DFT results

| Formula | Space group | Case | Theory | Remark | Result |
|---|---|---|---|---|---|
| Rh2ZnIn | P4/mmm | - | BEEF-vdW | - | frequency of the lowest Γ-point optical mode (negative values denote imaginary frequencies) 121.8 cm-1 |
| MgCuZn | Pm | - | HISS | - | density of electronic states g(E) within roughly 0.2 eV on either side of the Fermi level 0.180 states/eV per atom |
| ZrNb2Si2C5 | P3m1 | - | SevenNet-0 (machine-learned potential) | - | average volume per atom 13.1 Å³/atom |
| CsCaP | P-62m | - | PET-MAD-S 1.6+D3(BJ) (machine-learned potential) | - | formation energy from the elements -0.32 eV/atom |
| Fe2CoIr6 | P-31m | - | DFT (PBEsol) | - | frequency of the lowest Γ-point optical mode (negative values denote imaginary frequencies) 90.37 cm-1 |
| Sr2CuO4 | I4/mmm | at 4 GPa | PBEsol+DMFT | - | largest long-lived d-shell local moment in the paramagnetic state 0.041 μ_B; largest instantaneous d-electron local moment 0.928 μ_B; quasiparticle mass renormalisation 1.088 |
| NaIn2SbTe2 | I-4m2 | - | r2SCAN meta-GGA | - | formation energy from the elements -0.56 eV/atom |
| Cs2GeCl5Br | I4mm | - | HISS | - | average volume per atom 32.0 Å³/atom |
| MoTaAlC | P63mc | - | PET-OMat-S (machine-learned potential) | - | frequency of the lowest Γ-point optical mode (negative values denote imaginary frequencies) 61.92 cm-1 |
| Li2HfO3 | Cmmm | - | DFT (PBEsol) | - | frequency of the lowest Γ-point optical mode (negative values denote imaginary frequencies) 213.1 cm-1 |
| WInO4 | P21/c | - | HSE06 hybrid DFT | - | frequency of the lowest Γ-point optical mode (negative values denote imaginary frequencies) 84.93 cm-1 |
| B19 WIr | Pmma | biaxially strained by +1.5% in the (100) plane | DFT (PBEsol) | - | frequency of the lowest Γ-point optical mode (negative values denote imaginary frequencies) 100.8 cm-1 |
| AuPd5As | P4/mmm | - | DFT (PBEsol) | - | average volume per atom 15.6 Å³/atom |
| Ba2AuSb | P4/mmm | - | DFT-LDA | - | computed bandgap energy 0.00 eV |
| Sr2NiGe | R3m | - | SevenNet-0 (machine-learned potential) | - | Voigt–Reuss–Hill shear modulus 6.73 GPa; VRH Young's modulus 17.43 GPa; C11 41.04 GPa; C12 13.49 GPa; C13 4.21 GPa; C33 17.02 GPa |
| Zr4Ga3Si5 | Cm | - | HSE06 hybrid DFT | - | computed bandgap energy 0.00 eV |
| MgTi2Sn | P4/mmm | on the lattice of MgSc2Sn | WC | doubtful | density of electronic states g(E) within roughly 0.2 eV on either side of the Fermi level 1.389 states/eV per atom; average electron speed at the Fermi level 2.237 10⁵ m/s; largest local spin magnetic moment μ_spin 0.000 μ_B |
| Nb6Mn4CoPd | I4/mmm | - | r2SCAN meta-GGA | - | net magnetic moment μ 0.67 μ_B/atom |
| K2HgSiS3Se | Cm | - | HSE06 hybrid DFT | - | average volume per atom 26.8 Å³/atom |
| ReNbB2 | Amm2 | - | PET-OMat-S (machine-learned potential) | - | frequency of the lowest Γ-point optical mode (negative values denote imaginary frequencies) 171.4 cm-1 |
| Al5Bi2As2Sb | R3m | - | rSCAN | doubtful: the gap is so narrow that the bands may be inverted | harmonic mean of the directional hole effective masses 0.122 m_0 |
| Ga3BP4 | Amm2 | - | DFT (PBEsol) | - | computed bandgap energy 0.75 eV |
| AsSeI | P3m1 | - | PET-OMat-S+D3(BJ) (machine-learned potential) | without LO-TO splitting | maximum zone-center phonon frequency (no LO-TO splitting) 242 cm-1 |
| HfRuSb | F-43m | - | vdW-DF2 | - | density of electronic states g(E) within roughly 0.4 eV on either side of the Fermi level 1.092 states/eV per atom |
| HfRuFeAl | F-43m | - | r2SCAN meta-GGA | doubtful | frequency of the lowest Γ-point optical mode (negative values denote imaginary frequencies) -234.6 cm-1 |
| PbBe2ZnSe4 | Pm | - | SCAN | doubtful: it includes the strain energy of another functional's geometry | formation energy from the elements -0.62 eV/atom |
| InGa3AsSb3 | P3m1 | - | PET-MAD-S 1.6 (machine-learned potential) | without LO-TO splitting | maximum zone-center phonon frequency (no LO-TO splitting) 250 cm-1 |
| Au2In2BiSb | P-4m2 | - | r2SCAN meta-GGA | - | frequency of the lowest Γ-point optical mode (negative values denote imaginary frequencies) 38.16 cm-1 |
| CoIn | Pm-3m | - | r2SCAN meta-GGA | - | average volume per atom 15.0 Å³/atom |
| C11b Cr2Al | I4/mmm | - | HSE06 hybrid DFT | - | average volume per atom 12.2 Å³/atom |
| Ga5PAs4 | I-4m2 | - | r2SCAN meta-GGA | without LO-TO splitting | maximum zone-center phonon frequency (no LO-TO splitting) 357 cm-1 |
| Mg4SSe3 | Pm-3m | - | DFT (PBEsol) | - | average volume per atom 19.5 Å³/atom |